r2SCAN predicts that TaW2C2N [Amm2] has an electrical resistivity of a square nanowire 8 nm wide at 300 K (r2SCAN) of 59.7 μΩ-cm.

r2SCAN predicts that ZrPdPt₂ [Cmcm] has an electrical resistivity of a square nanowire 8 nm wide at 300 K (r2SCAN) of 48.9 μΩ-cm.

r2SCAN gives Ti4NbN4 [I4/m] an electrical resistivity of a square nanowire 8 nm wide at 300 K (r2SCAN) of 44.9 μΩ-cm.

r2SCAN predicts that Li2Zr3N4 [R-3m] has an electrical resistivity of a square nanowire 8 nm wide at 300 K (r2SCAN) of 68.8 μΩ-cm.

r2SCAN predicts that ScTiB₄ [P6/mmm] has an electrical resistivity of a square nanowire 8 nm wide at 300 K (r2SCAN) of 17.9 μΩ-cm.

r2SCAN predicts that BaPt₃Si [P4mm] has an electrical resistivity of a square nanowire 8 nm wide at 300 K (r2SCAN) of 42.6 μΩ-cm.

r2SCAN gives VOs₃B₈ [P6₃/mmc] an electrical resistivity of a square nanowire 8 nm wide at 300 K (r2SCAN) of 10.0 μΩ-cm.

r2SCAN gives ScNbB₄ [Immm] an electrical resistivity of a square nanowire 8 nm wide at 300 K (r2SCAN) of 30.0 μΩ-cm.

r2SCAN gives YB₂C₂ [P4/mbm] an electrical resistivity of a square nanowire 8 nm wide at 300 K (r2SCAN) of 34.7 μΩ-cm.

r2SCAN gives ThB₄ [P4/mbm] an electrical resistivity of a square nanowire 8 nm wide at 300 K (r2SCAN) of 14.8 μΩ-cm.

r2SCAN predicts that TiBeB [Imma] has an electrical resistivity of a square nanowire 8 nm wide at 300 K (r2SCAN) of 23.4 μΩ-cm.

r2SCAN predicts that Y₂Cu₃Zn₈Ga₆ [R3̄m] has an electrical resistivity of a square nanowire 8 nm wide at 300 K (r2SCAN) of 33.3 μΩ-cm.

r2SCAN predicts that PmMg₂Cu₄Ge₄ [I4/mmm] has an electrical resistivity of a square nanowire 8 nm wide at 300 K (r2SCAN) of 24.3 μΩ-cm.

r2SCAN gives Y₆ZrN₇ [R3̄] an electrical resistivity of a square nanowire 8 nm wide at 300 K (r2SCAN) of 58.0 μΩ-cm.

r2SCAN gives In7GeO12 [R-3] an electrical resistivity of a square nanowire 8 nm wide at 300 K (r2SCAN) of 72.9 μΩ-cm.

r2SCAN gives In₃GeTe₄ [R3̄m] an electrical resistivity of a square nanowire 8 nm wide at 300 K (r2SCAN) of 105.0 μΩ-cm.